Calculations on a sheet of PbI2 with r2SCAN+D3(BJ) yield an electron affinity χ of 3.68 eV.
With DFT (LDA), we obtain for an atomically thin sheet of HfSe2 an electron affinity χ of 5.88 eV.
With PBE+D3(BJ), we obtain for an atomically thin sheet of InGaSSe (bilayer, one layer rotated by 180°, Se directly above In) (remark: doubtful) an electron affinity χ of 4.93 eV.
With DFT (LDA), we obtain for an atomically thin sheet of GeBiSbTe4 (parallel-stacked bilayer, Te on top of Ge) (remark: doubtful) an electron affinity χ of 5.44 eV.